Task: estimate the RPBE//rev-vdW-DF2 result for the reaction TiI4* + AlCl2* → AlCl2I* + TiI3* on the Al-terminated Al3Ti(110) surface.
Answer: transition-state energy relative to the separately adsorbed reactants 0.42 eV

Q: What does optB88-vdW//rev-vdW-DF2 give for the reaction CH2C(O)CHCHC(CC)CC* + O* → CH2C(O)CHCC(CC)CC* + OH* on the Ru(10-11) surface (remark: the same calculation in rev-vdW-DF2 missed its lab check)?
A: The transition-state energy relative to the separately adsorbed reactants is 2.12 eV.

Task: estimate the RPBE//rev-vdW-DF2 result for the surface step NiCl2* + H* → NiCl* + HCl* on the Al/Ni-terminated (110) face of NiAl.
Answer: transition-state energy relative to the separately adsorbed reactants 1.18 eV

Q: What does optB88-vdW//rev-vdW-DF2 give for the reaction Mo(CH2CHCH2)Cp(CO)2* + O* → Mo(CH2CHCH2)(CO)2* + cyclo[CH(O)CHCHCHCH]* on Mo(321) (remark: the same calculation in rev-vdW-DF2 missed its lab check; the barrier may be far too high, as the path may not begin at the reactant's lowest pose; only an estimate, as no saddle converged)?
A: The transition-state energy relative to the separately adsorbed reactants is 3.95 eV.

Task: estimate the RPBE//rev-vdW-DF2 result for the reaction CHCHC* + O* → CCHC* + OH* on Rh(111).
Answer: transition-state energy relative to the separately adsorbed reactants 1.56 eV

Task: estimate the RPBE//rev-vdW-DF2 result for the reaction Al(CH3)3Cl* + WCl4* → Al(CH3)2Cl* + W(CH3)Cl4* on W(110) (remark: a bond is so stretched that an adsorbate may be little more than its pieces; the barrier may be far too high, as the path may not begin at the reactant's lowest pose; the path may not begin at the reactant's pose; only an estimate, as no saddle converged).
Answer: transition-state energy relative to the separately adsorbed reactants 1.60 eV

Q: What does rev-vdW-DF2 give for H transfer from H2O* to iPr-amd* to form HiPr-amd* and OH* on Co(0001) (HiPr-amd: N,N'-diisopropylacetamidine, iPr-amd: N,N'-diisopropylacetamidinate) (remark: this method missed its lab check)?
A: The transition-state energy relative to the separately adsorbed reactants is 0.35 eV.

Q: What does r2SCAN+rVV10//rev-vdW-DF2 give for the reaction Ir(Cp)* + O* → Ir(cyclo[CCHCHCHCH])* + OH* on Ir(111) (remark: the same calculation in rev-vdW-DF2 missed its lab check)?
A: The transition-state energy relative to the separately adsorbed reactants is 1.95 eV.